First-principles data

Compound; System; Method; Calculated gap of the thin slab with its surface states (before the step) [eV]; Highest occupied level of the slab (before the step, relative to vacuum) [eV]; Lowest unoccupied level of the slab (before the step, relative to vacuum) [eV]; Calculated gap of the thin slab with its surface states (after the step, with any gaseous product gone) [eV]; Highest occupied level of the slab (after the step, with any gaseous product gone, relative to vacuum) [eV]; Lowest unoccupied level of the slab (after the step, with any gaseous product gone, relative to vacuum) [eV]
hydroxylated (101) face of α-cristobalite (SiO₂) bearing 4.9 Q³ silanols per nm²; etch step (*NH)SiF(CH3)2 + HF(g) + H2O(g) → *NH2 + H2O(g) + SiF2(CH3)2(g) (HF breaking the last Si-N back bond, with H2O as the proton's relay), 1.63 nm² cell; HSE06-D3(BJ)//r2SCAN+rVV10; 6.88; -7.90; -1.02; 6.97; -8.25; -1.28